{"compound": "KY2MnO5", "space_group": "Immm", "method": "r²SCAN+rVV10", "formation energy [eV per atom]": -3.07}
{"compound": "LiTi3Co8Si4", "space_group": "Pm-3m", "method": "PET-OMat-S (machine-learned potential)", "bulk modulus [GPa]": 190}
{"compound": "In2GaAl2As5", "space_group": "Imm2", "system": "(010) surface plane, slab thickness = 6.2 Å", "method": "PET-OMAD-S (machine-learned potential)", "surface energy [J/m²]": 0.67}
{"compound": "Ba7ZrCa4Au4", "space_group": "Imm2", "system": "dopants far apart", "method": "PET-OMat-S (machine-learned potential)", "interaction energy of the pair (negative for attraction) [eV]": -0.054}
{"compound": "RbLiCdS2", "space_group": "C2/m", "system": "(010) surface plane, slab thickness = 8.4 Å", "method": "r²SCAN+D3(BJ)-ATM", "computed band gap [eV]": 2.30}
{"compound": "Sr2NbN3", "space_group": "C2/c", "method": "DFT (r2SCAN)", "formation energy [eV per atom]": -1.30}
{"compound": "Li3OsO4", "space_group": "C2/m", "system": "(010) surface plane, slab thickness = 7.2 Å", "method": "N12", "remark": "not the ground state", "density of states within about 0.2 eV of the Fermi level [states/eV per atom]": 0.227, "spin polarisation near the Fermi level [%]": 47.52, "largest spin moment on one atom [μB]": 1.679}
{"compound": "Nb4V2C3", "space_group": "P31m", "method": "DFT (PBEsol)", "volume [Å³ per atom]": 12.8}
{"compound": "Cd4HgS3Te2", "space_group": "Cm", "system": "neutral antisite mercury on the tellurium sublattice (next to 3 Cd and 1 Hg), 30-atom supercell, referenced to the pure elements", "method": "r²SCAN+SOC", "remark": "doubtful: it includes the strain energy of another functional's geometry", "formation energy [eV]": 1.95}
{"compound": "Sr2CaCu2", "space_group": "P4/mbm", "system": "Cd substituting for Ca, 1 in 6", "method": "N12", "substitution energy [eV]": -0.27}
{"compound": "SnNb2MoS8", "space_group": "P3m1", "system": "Bi substituting for Nb (site 2 of 2), 1 in 6", "method": "MGGAC", "remark": "doubtful: a missing or small moment may come from starting with too little spin, or none", "density of states within about 0.4 eV of the Fermi level [states/eV per atom]": 0.314, "spin polarisation near the Fermi level [%]": 2.36, "net spin moment of the cell [μB]": 0.391, "largest spin moment on one atom [μB]": 0.101}
{"compound": "Hg4PoTe3", "space_group": "Pm-3m", "method": "PET-MAD-S 1.6 (machine-learned potential)", "formation energy [eV per atom]": -0.04}
{"compound": "Ta3Pd", "space_group": "Cmmm", "method": "DFT (PBEsol)", "bulk modulus [GPa]": 214}
{"compound": "WVS3Se", "space_group": "P3m1", "system": "neutral vacant vanadium site (next to 3 S and 3 Se), 36 atoms per supercell", "method": "DFT (r2SCAN)", "largest spin moment on one atom [μB]": 0.939}
{"compound": "Na3AuIn2", "space_group": "Fd-3m", "system": "neutral vacant indium site, 24-atom supercell, referenced to the pure elements", "method": "DFT (r2SCAN)", "formation energy [eV]": 1.13}
{"compound": "Ru2Rh3Pt4", "space_group": "C2/m", "system": "(001) surface plane, slab thickness = 11.6 Å", "method": "optB88-vdW", "computed band gap [eV]": 0.00}
{"compound": "Ca2BN2F", "space_group": "Pnma", "system": "(001) surface plane, slab thickness = 9.9 Å", "method": "WC", "ionization potential [eV]": 4.23}
{"compound": "Pt4S3Se3Te2", "space_group": "P1", "system": "Bi substituting for Te (site 1 of 2), 1 in 4", "method": "r²SCAN+D3(BJ)", "lattice constant a [Å]": 3.713, "lattice constant b [Å]": 6.504, "lattice constant c [Å]": 10.97, "mean distance from the doped site to its 3 nearest neighbours [Å]": 2.757, "change in volume per atom [%]": -0.881}
{"compound": "aluminium diboride (AlB2)", "space_group": "P6/mmm", "method": "DFT (PBEsol)", "density of states within about 0.4 eV of the Fermi level [states/eV per atom]": 0.127}
{"compound": "Sn3Si5C4Ge4", "space_group": "Cm", "method": "DFT (r2SCAN)", "computed band gap [eV]": 0.00}
{"compound": "PuRh3", "space_group": "R-3m", "method": "hybrid DFT (HSE06)", "remark": "doubtful: a missing or small moment may come from starting with too little spin, or none", "density of states within about 0.4 eV of the Fermi level [states/eV per atom]": 1.356}
{"compound": "Li3SbNi2O6", "space_group": "C2/m", "system": "(010) surface plane, slab thickness = 8.9 Å", "method": "LDA+U", "ionization potential [eV]": 5.67}
{"compound": "In2S2Se", "system": "antimony substitutional on selenium in a sheet, doped with 25% antimony", "method": "PBEsol+D3", "remark": "doubtful", "net spin moment of the cell [μB]": 0.383, "largest spin moment on one atom [μB]": 0.068}
{"compound": "BaIrPtO6", "space_group": "P312", "system": "neutral vacant oxygen site, 27 atoms per supercell", "method": "OFR2", "remark": "doubtful: the moment doesn't fit the electron count, so bands are partly filled on this k-mesh", "net spin moment of the cell [μB]": 5.65, "largest spin moment on one atom [μB]": 1.151}